First-principles data

1. quartz (SiO2) [P3_221], Sc_Si: DD-RSH-CAM (remark: this charge state isn't settled) Sc–O nearest-neighbour bond length for charge +3 1.84 Å, Sc off-site displacement, q = +3 2.01 Å, Sc–O nearest-neighbour bond length for charge +2 1.86 Å, Sc off-site displacement, q = +2 1.88 Å, Sc–O nearest-neighbour bond length for charge +1 1.85 Å, Sc off-site displacement, q = +1 1.54 Å